DFT results

## (100) monoclinic AlInTe<sub>3</sub> surface (P2<sub>1</sub>/c), 12.4 Å thick layer
DFT-PBEsol results
specific surface energy: 0.2 J m-2